formula  space group  system  method  remark  surface energy [J/m2]
Mg₄La₂NiAu  Amm2, orthorhombic  (010)-oriented surface, film thickness 11.0 Å  r²SCAN  -  1.0
LiScPdSn  F-43m  (110) surface, 6.8 Å film  r²SCAN  -  1.2
PtPdCu₂  Fm-3m, cubic  (110)-oriented surface, film thickness 10.5 Å  PET-OMat-S (machine-learned potential)  -  1.5
Ti₆CuGa₂  P-62m, hexagonal  (10-10)-oriented surface, film thickness 6.3 Å  HSE06  doubtful: it includes the strain energy of another functional's geometry  2.2
CaIr2Sn2  P4/nmm  (110) surface, 6.5 Å film  r2SCAN+rVV10  doubtful: it includes the strain energy of another functional's geometry  1.3
Ta₇Rh₆  R-3m, rhombohedral  (10-11)-oriented surface, film thickness 8.8 Å  GGA-PBEsol  -  2.9
Ti₂VSi₂Ge  Cmmm, orthorhombic  (010)-oriented surface, film thickness 6.4 Å  GGA-PBEsol  -  1.3
ZrTa₄C₅  I4/mmm, tetragonal  (110)-oriented surface, film thickness 9.0 Å  PET-OMAD-S (machine-learned potential)  -  1.6